ZrSnO4 (Cmmm), (100) surface by DFT-r2SCAN -> surface energy σ 1.3 J/m2
CdNb6S8 (P-3) by DFT-r2SCAN -> magnetic moment per atom 0.0 μ_B/atom